Formula, Symmetry, Theory, Result
La2YPt9, R-3m, r²SCAN, "resistivity × MFP, worst axis 24.8 ×10⁻¹⁶ Ω m²"
Sc3Pd4Sn, P4/mmm, r²SCAN, "resistivity × MFP, worst axis 16.2 ×10⁻¹⁶ Ω m²"
Li2MgHfSe4, P2/m, r2SCAN with spin–orbit coupling, valence-band ΔSO 0.44 eV; spin splitting of the valence band 0.00 meV; valence-band spin-splitting coefficient α 0.00 eV Å; SOC-induced conduction-band spin splitting 0.00 meV; conduction band spin splitting parameter αc 0.00 eV Å
Ti2MnNiPd2Al2, P-4m2, r²SCAN, electron occupation of the 3d subshell per titanium atom 2.8; occupied Ti 3d band center relative to the Fermi level -2.50 eV; electron occupation of the 3d subshell per manganese atom 6.1; occupied Mn 3d band center relative to the Fermi level -1.43 eV; electron occupation of the 3d subshell per nickel atom 8.9; occupied Ni 3d band center relative to the Fermi level -2.10 eV